Calculated properties

r²SCAN+rVV10 gives R-3c LaAlO3(01-12) on Fm-3m Ni(100) (remark: this method missed its lab check) a film material's bulk k-value (static, out-of-plane) of 25.7 and a high-frequency relative permittivity ε_∞ of the film's bulk crystal along the interface normal of 4.44. r²SCAN+rVV10 predicts that Al₂O₃ (100) (C2/m) deposited on Nb (110) (Im3̄m) (remark: this method missed its lab check) has a film material's bulk k-value (static, out-of-plane) of 8.03 and a high-frequency relative permittivity ε_∞ of the film's bulk crystal along the interface normal of 3.01. r²SCAN+rVV10 gives YScO₃ (001) (Pnma) deposited on Ag (110) (Fm3̄m) (remark: this method missed its lab check) a film material's bulk k-value (static, out-of-plane) of 23.9 and a high-frequency relative permittivity ε_∞ of the film's bulk crystal along the interface normal of 4.44. r²SCAN+rVV10 predicts that P3121 GeO2(10-10) on Fm-3m Ir(111) (remark: this method missed its lab check) has a film material's bulk k-value (static, out-of-plane) of 6.02 and a high-frequency relative permittivity ε_∞ of the film's bulk crystal along the interface normal of 2.99. r²SCAN+rVV10 predicts that Pnma YScO3(100) on Im-3m W(110) (remark: this method missed its lab check) has a film material's bulk k-value (static, out-of-plane) of 20.6 and a high-frequency relative permittivity ε_∞ of the film's bulk crystal along the interface normal of 4.44. r²SCAN+rVV10 gives P21/c HfO2(11-1) on Im-3m Ta(100) (remark: this method missed its lab check) a film material's bulk k-value (static, out-of-plane) of 16.7 and a high-frequency relative permittivity ε_∞ of the film's bulk crystal along the interface normal of 4.52. r²SCAN+rVV10 predicts that SiO₂ (100) (I4̄2d) deposited on TiAl (101) (P4/mmm) (remark: this method missed its lab check) has a film material's bulk k-value (static, out-of-plane) of 3.75 and a high-frequency relative permittivity ε_∞ of the film's bulk crystal along the interface normal of 2.20. r²SCAN+rVV10 predicts that Fd-3m MgAl2O4(100) on P-6m2 WC(10-10) (remark: this method missed its lab check) has a film material's bulk k-value (static, out-of-plane) of 7.88 and a high-frequency relative permittivity ε_∞ of the film's bulk crystal along the interface normal of 2.94. r²SCAN+rVV10 predicts that Fm-3m ZrO2(110), distorted by relaxation, on Im-3m Ta(110) (remark: this method missed its lab check) has a film material's bulk k-value (static, out-of-plane) of 37.8 and a high-frequency relative permittivity ε_∞ of the film's bulk crystal along the interface normal of 5.33. r²SCAN+rVV10 gives Pca21 ZrO2(100) on Im-3m Nb(100) (remark: this method missed its lab check) a film material's bulk k-value (static, out-of-plane) of 21.5 and a high-frequency relative permittivity ε_∞ of the film's bulk crystal along the interface normal of 4.96. r²SCAN+rVV10 gives LaOBr (001) (P4/nmm) deposited on W (100) (Im3̄m) (remark: this method missed its lab check) a film material's bulk k-value (static, out-of-plane) of 11.1 and a high-frequency relative permittivity ε_∞ of the film's bulk crystal along the interface normal of 4.27. r²SCAN+rVV10 gives AlF₃ (011̄2) (R3̄c) deposited on TaN (100) (Fm3̄m) (remark: this method missed its lab check) a film material's bulk k-value (static, out-of-plane) of 4.84 and a high-frequency relative permittivity ε_∞ of the film's bulk crystal along the interface normal of 1.98. r²SCAN+rVV10 predicts that ZrO₂ (100) (Pca2₁) deposited on NiSi (001) (Pnma) (remark: this method missed its lab check) has a film material's bulk k-value (static, out-of-plane) of 21.5 and a high-frequency relative permittivity ε_∞ of the film's bulk crystal along the interface normal of 4.96. r²SCAN+rVV10 predicts that LaYO₃ (100) (Pnma) deposited on WC (101̄0) (P6̄m2) (remark: this method missed its lab check) has a film material's bulk k-value (static, out-of-plane) of 27.6 and a high-frequency relative permittivity ε_∞ of the film's bulk crystal along the interface normal of 4.32. r²SCAN+rVV10 gives F-43m BN(110) on Im-3m Mo(110) (remark: this method missed its lab check) a film material's bulk k-value (static, out-of-plane) of 6.94 and a high-frequency relative permittivity ε_∞ of the film's bulk crystal along the interface normal of 4.47. r²SCAN+rVV10 gives LaAlO₃ (110) (Pm3̄m) deposited on TaC (100) (Fm3̄m) (remark: this method missed its lab check) a film material's bulk k-value (static, out-of-plane) of 29.5 and a high-frequency relative permittivity ε_∞ of the film's bulk crystal along the interface normal of 4.48. r²SCAN+rVV10 predicts that Ga₂O₃ (011̄2) (R3̄c) deposited on Ru (101̄1) (P6₃/mmc) (remark: this method missed its lab check) has a film material's bulk k-value (static, out-of-plane) of 13.9 and a high-frequency relative permittivity ε_∞ of the film's bulk crystal along the interface normal of 4.04. r²SCAN+rVV10 gives P3121 GeO2(10-10) on P-6m2 WN(0001) (remark: this method missed its lab check) a film material's bulk k-value (static, out-of-plane) of 6.02 and a high-frequency relative permittivity ε_∞ of the film's bulk crystal along the interface normal of 2.99. r²SCAN+rVV10 predicts that P63mc BeO(10-10) on P63/mmc Ru(10-10) (remark: this method missed its lab check) has a film material's bulk k-value (static, out-of-plane) of 6.71 and a high-frequency relative permittivity ε_∞ of the film's bulk crystal along the interface normal of 2.95. r²SCAN+rVV10 predicts that Pm-3m LaAlO3(110) on Fm-3m ZrN(100) (remark: this method missed its lab check) has a film material's bulk k-value (static, out-of-plane) of 29.5 and a high-frequency relative permittivity ε_∞ of the film's bulk crystal along the interface normal of 4.48. r²SCAN+rVV10 predicts that C2/m Al2O3(100) on Im-3m Fe(100) (remark: this method missed its lab check) has a film material's bulk k-value (static, out-of-plane) of 8.03 and a high-frequency relative permittivity ε_∞ of the film's bulk crystal along the interface normal of 3.01. r²SCAN+rVV10 gives TeO₂ (101) (P4₁2₁2) deposited on ZrN (100) (Fm3̄m) (remark: this method missed its lab check) a film material's bulk k-value (static, out-of-plane) of 21.9 and a high-frequency relative permittivity ε_∞ of the film's bulk crystal along the interface normal of 5.22. r²SCAN+rVV10 gives YF₃ (101) (Pnma) deposited on NiSi₂ (111) (Fm3̄m) (remark: this method missed its lab check) a film material's bulk k-value (static, out-of-plane) of 11.8 and a high-frequency relative permittivity ε_∞ of the film's bulk crystal along the interface normal of 2.56. r²SCAN+rVV10 predicts that ScAlN₂ (010) (Pmc2₁) deposited on NiSi (001) (Pnma) (remark: this method missed its lab check) has a film material's bulk k-value (static, out-of-plane) of 9.84 and a high-frequency relative permittivity ε_∞ of the film's bulk crystal along the interface normal of 5.24.